DFT results

KInGe$_4$Se$_9$S (space group C2) by r2SCAN+rVV10 -> formation energy per atom -0.47 eV/atom